Calculated properties

We ran PBE+U on EuCo9P4 [#140] and found that its enthalpy of formation is -0.40 eV/atom. We ran r2SCAN+rVV10 on Sn2PbSiO8 [#3] and found that its enthalpy of formation is -1.86 eV/atom. We ran PBE on AgAlCr4S8 [F-43m] and found that its enthalpy of formation is -0.73 eV/atom. We ran PET-MAD-S 1.6 (machine-learned potential) on ScAlGaN3 [C2/c] and found that its enthalpy of formation is -1.25 eV/atom. When zinc telluride [#160] is calculated with r2SCAN+D3(BJ) (remark: doubtful: it includes the strain energy of another functional's geometry), the enthalpy of formation is -0.54 eV/atom. As measured, ZnTe (zincblende, F-43m) has a formation enthalpy of -119.2 kJ/mol, or -0.6177 eV/atom (298 K). We ran LDA on CdPbSSe [#25] (remark: doubtful: it includes the strain energy of another functional's geometry) and found that its enthalpy of formation is -0.38 eV/atom. When La2CdSn [Amm2] is calculated with r2SCAN (remark: doubtful: it includes the strain energy of another functional's geometry), the enthalpy of formation is -0.65 eV/atom. We ran PBE+D3(BJ) on WSSe [#156] and found that its enthalpy of formation is -0.75 eV/atom. When Ta2NbN3 [P-6] is calculated with revTPSS (remark: doubtful: it includes the strain energy of another functional's geometry), the enthalpy of formation is -1.20 eV/atom. We ran LDA on TaNbV2O10 [#6] (remark: doubtful: it includes the strain energy of another functional's geometry) and found that its enthalpy of formation is -2.83 eV/atom. We ran MS2 on a 2D slab of BiSbTe3 (remark: doubtful: it includes the strain energy of another functional's geometry) and found that its enthalpy of formation is -0.13 eV/atom. We ran PBE on InScAl2O6 [#14] and found that its enthalpy of formation is -2.57 eV/atom. We ran MACE-MPA-0 (machine-learned potential) on TaNb2WC4 [#25] and found that its enthalpy of formation is -0.20 eV/atom. When KNaBeF4 [#173] is calculated with r2SCAN, the enthalpy of formation is -3.26 eV/atom. When InScAl2N4 [#8] is calculated with PBEsol, the enthalpy of formation is -1.10 eV/atom. We ran PBEsol on Mg5HgSe5Te [P3m1] and found that its enthalpy of formation is -0.97 eV/atom. When ordered SnS0.4Se0.6 [#12] is calculated with PBEsol, the enthalpy of formation is -0.45 eV/atom. We ran PBE on YSc2GaN4 [R-3m] (R-3m order with 20% unlike pairs) and found that its enthalpy of formation is -1.32 eV/atom. When ZrGeSi [#22] is calculated with PBE (remark: doubtful: it includes the strain energy of another functional's geometry), the enthalpy of formation is -0.53 eV/atom. When HgCdSeTe [#160] is calculated with PET-OMat-S (machine-learned potential), the enthalpy of formation is -0.19 eV/atom. We ran TPSS on HfZrTi2O8 [#12] (remark: doubtful: it includes the strain energy of another functional's geometry) and found that its enthalpy of formation is -3.26 eV/atom. When TaSi2C3 [#156] is calculated with PET-OMat-S (machine-learned potential), the enthalpy of formation is -0.08 eV/atom. We ran r2SCAN on TiMo3Fe8 [#156] (remark: doubtful: it includes the strain energy of another functional's geometry) and found that its enthalpy of formation is 0.37 eV/atom. We ran PBEsol on Y2ScBiO6 [#146] and found that its enthalpy of formation is -3.03 eV/atom.